rhombohedral MoZnLa2O6 (R-3, #148) | DFT-PBE | lattice parameter a 5.772 Å | cell length c 13.53 Å | density ρ 6.830 g cm⁻³ | mean nearest-neighbor separation 2.110 Å
trigonal Ta2ZrC3 (P-3m1, #164), +2.4% biaxial strain in the (0001) plane | DFT-r2SCAN | computed band gap E_g 0.00 eV